We ran PBE on BaSiF6 (barium hexafluorosilicate) (space group R-3m, rhombohedral) and found that its net magnetic moment μ is 0.0 Bohr magnetons per atom.

We ran r2SCAN on EuAs2O4 (space group Aea2, orthorhombic) (remark: the magnetic order is undecided) and found that its net magnetic moment μ is 0.0 Bohr magnetons per atom.

When Na2MnSnS4 (space group P2/m, monoclinic) is calculated with PBE, the net magnetic moment μ is 0.0 Bohr magnetons per atom.

We ran r2SCAN on CeNiIr4 (space group R3m, rhombohedral) and found that its net magnetic moment μ is 0.0 Bohr magnetons per atom.